{"compound": "YVMnGe2", "space_group": "No. 119", "method": "DFT-r2SCAN", "plasma frequency ωp [eV]": 2.42, "rms Fermi velocity ⟨v_F²⟩^(1/2) [×10⁵ m/s]": 2.37, "ρ0λ product [×10⁻¹⁶ Ω m²]": 22.2, "ωp,min [eV]": 2.29, "largest principal plasma frequency [eV]": 2.48, "best-axis ρλ [×10⁻¹⁶ Ω m²]": 21.3}